DFT results

Calculations on CoNi2In3 (P4/mmm) with SevenNet-0 (machine-learned potential) (remark: without LO-TO splitting) yield an ω_max(Γ) of 170 1/cm.